{"formula": "Ti2NiRh2CuAl2", "sg": "P-4m2, #115", "xc": "DFT (r2SCAN)", "electrons per atom (filled shells, Cu 3d)": 9.7, "band centre from the Fermi level (filled shells, Cu 3d) [eV]": -3.66, "electrons per atom (filled shells, Al 3p)": 2.6, "band centre from the Fermi level (filled shells, Al 3p) [eV]": -3.56}
{"formula": "LaZrCu2", "sg": "P4/mmm, #123", "xc": "DFT (r2SCAN)", "electrons per atom (filled shells, La 5d)": 2.5, "band centre from the Fermi level (filled shells, La 5d) [eV]": -1.64, "electrons per atom (filled shells, La 4f)": 0.2, "band centre from the Fermi level (filled shells, La 4f) [eV]": -1.32, "electrons per atom (filled shells, Zr 4d)": 3.2, "band centre from the Fermi level (filled shells, Zr 4d) [eV]": -2.05}
{"formula": "Tl2LaPuS4", "sg": "P2/m, #10", "xc": "r²SCAN+rVV10", "electrons per atom (filled shells, Pu 6d)": 2.0, "electrons per atom (filled shells, Pu 5f)": 5.3, "band centre from the valence band top (filled shells, Pu 5f) [eV]": -0.56, "electrons per atom (filled shells, S 3p)": 4.6, "band centre from the valence band top (filled shells, S 3p) [eV]": -2.65}
{"formula": "SrMgBe2H8", "sg": "P-3", "xc": "DFT (r2SCAN)", "electrons per atom (filled shells, H 1s)": 1.3, "band centre from the valence band top (filled shells, H 1s) [eV]": -1.99}